DFT results

Crystal & Space group & Case & Theory & Remark & Result & measured \\
\hline
Cd$_{5}$Mg$_{2}$STe$_{6}$ & R3m, No. 160 & - & PBEsol & - & electron effective mass 0.09 m_e & - \\
Pd$_{3}$TaTi$_{2}$Ge$_{3}$ & Amm2, No. 38 & - & PBEsol & - & Debye temperature (elastic) 385.7 K & - \\
CuYBaSe$_{3}$ & Cmcm, No. 63 & -2% (001) biaxial strain & PBEsol & - & frequency of the lowest Γ-point optical mode (negative values denote imaginary frequencies) 48.26 cm^-1 & - \\
Zn$_{3}$CdSe$_{4}$ & R3m, No. 160 & +2.4% (11-20) biaxial strain & BLYP & - & atomic volume 26.9 Å³/atom & - \\
Zr$_{2}$Ta$_{2}$GeSi & P4mm, No. 99 & - & PBEsol & - & formation energy -0.34 eV/atom & - \\
AlGa$_{4}$N$_{5}$ & I-4m2, No. 119 & at 8 GPa & r2SCAN & - & calculated VBM–CBM gap 2.81 eV & Al0.2Ga0.8N (alloy, P63mc): optical gap = 3.88 eV (film, 298 K, n-type, on sapphire, transmission cut-off near 320 nm, optical transmission) \\
Co$_{2}$LuLaSi$_{2}$ & Imma, No. 74 & - & PBEsol & doubtful: the cell and its end members may not have kept one structure & ΔH$_{mix}$ relative to LaCoSi (P4/nmm) and LuCoSi (P4/nmm) 27.67 meV atom⁻¹ & - \\
Heusler GaFe$_{2}$Mn & - & - & PET-OMat-S (machine-learned potential) & not the ground state; without LO-TO splitting & maximum zone-center phonon frequency (no LO-TO splitting) 269 cm^-1 & - \\